[RPBE at r2SCAN's lattice] 4H-carborundum (#186), complex of a C-on-Si antisite defect and a P-for-Si substitution, 4H polytype, charge +1, C1 symmetry, local vibrational mode: the 3rd highest of 7, mostly of atoms other than the defect's C and P, in a phonon gap (remark: its lab check passed, but had no case like this): harmonic wavenumber = 706 cm-1
[PBEsol ΔSCF on r2SCAN+rVV10 geometries] bare Si0.5Ge0.5(100), with buckled dimers (p(2×2)), C atom (in C2H6N; bonded to 3 H and N; one of 2 alike) of reacted SiMe2(NMe2)2 (split into C4H12NSi (on Ge and Si) and C2H6N (on Si)), coverage 0.82 per nm² (remark: not checked against measurements; one random arrangement of the alloy; other products may be lower): core-level C 1s binding-energy shift (relative to C bonded to 3 H and N in gaseous SiMe2(NMe2)2) = -0.71 eV
[PBEsol on r2SCAN geometries] Co_i in amorphous Al2O3, in charge state +2, EF = (E_VBM + E_CBM)/2, averaged over the most favourable site per cell (remark: not checked against measurements; a learned potential made the glass): solution energy (against bulk Co) = 2.10 eV, solution energy (against a free Co atom) = -3.72 eV
[r2SCAN ΔSCF] α-quartz silicon(IV) oxide (#154), complex of a C-for-Si substitution and a K interstitial defect, charge +1, atom: O with 1 C at 1.43 Å, 1 Si at 1.66 Å and 1 K at 2.39 Å, 1.4 Å from the defect (remark: such values missed their lab check): core-level O 1s binding-energy shift (relative to the perfect crystal) = 1.27 eV, initial-state part of the O 1s shift (relative to the perfect crystal) = 1.55 eV, final-state (screening) part of the O 1s shift (relative to the perfect crystal) = -0.28 eV
[rev-vdW-DF2] CCHCHCCHCO on Ir(111): net Bader charge on the adsorbate = -0.71 e, work function change on adsorption (one adsorbate per 1.03 nm²) = -0.47 eV, highest harmonic wavenumber of the adsorbate = 3071 cm-1
[PBE0-D3(BJ)//ωB97X-D3(BJ)] gas-phase dissociation ZnCpMe → ZnMe + Cp (remark: not checked against measurements): bond dissociation energy at 0 K = 2.98 eV
[r2SCAN+rVV10] bare non-crystalline InGaZnO4, N atom (in C8H24N4Ta; bonded to 2 C and Ta; N-C 1.45 to 1.46 Å, N-Ta 2.00 Å; one of 2 alike) of the adsorbed product of the step Ta(NMe2)5 → Ta(NMe2)4* + NMe2*, surface concentration Γ = 0.86 nm⁻² (remark: one small patch, and a learned potential made the glass; the product may have lower forms): height above the adsorbate-free surface's top heavy atom = 2.4 Å
[r2SCAN ΔSCF on r2SCAN+rVV10 geometries] adsorbate-free Cu(111), Cl atom (in CH3Cl2Si; bonded to Si, and to Cu of the surface) of reacted SiMeCl3 (split into CH3Cl2Si (on Cu) and Cl (on Cu)), surface concentration Γ = 1.14 nm⁻² (remark: its lab check passed, but had no case like this; other products may be lower): core-level Cl 2p3/2 binding energy (from the Fermi level, calibrated to one measured line) = 198.99 eV
[GGA-PBEsol] ZrO2 (polar orthorhombic, No. 29) doped with Y on 12.5% of cation sites and F on 6.25% of anion sites, zero stress, one Zr28Y4O60F4 SQS supercell, coherent switching path through the t-phase (remark: the same calculation in r2SCAN+rVV10 missed its lab check; the tetragonal structure is distorted; real films switch at far lower fields): intrinsic coercive field from the path's steepest slope (forward) = 13.9 MV/cm, intrinsic coercive field from the path's steepest slope (backward) = 8.8 MV/cm
[rev-vdW-DF2] W(NtBu)2(NMe2)2 adsorbed on bare W(110), coverage 0.67 per nm², reacted: split into WC10H24N3 (on W) and C2H6N (on W), 1 W-N bond opened (remark: the same calculation in r2SCAN+rVV10 missed its lab check; other products may be lower): reactive adsorption energy from the gas (negative if exothermic) = -4.92 eV
[GGA-PBEsol] (211) twin boundary in θ-CuAl2 (remark: not checked against measurements): grain boundary energy = 0.306 J/m²
[optB88-vdW//rev-vdW-DF2] an adlayer of atomic Mo on Mo(110), 1.12 nm² cell (remark: not checked against measurements; lies above a mixture of thinner and denser layers in rev-vdW-DF2): mean formation energy per adsorbate (3.6 per nm², against Mo(s)) = 0.64 eV, mean formation energy per adsorbate (5.3 per nm², against Mo(s)) = 0.58 eV, mean formation energy per adsorbate (7.1 per nm², against Mo(s)) = 0.41 eV, mean formation energy per adsorbate (8.9 per nm², against Mo(s)) = 0.37 eV, mean formation energy per adsorbate (10.7 per nm², against Mo(s)) = 0.24 eV, mean formation energy per adsorbate (12.5 per nm², against Mo(s)) = 0.16 eV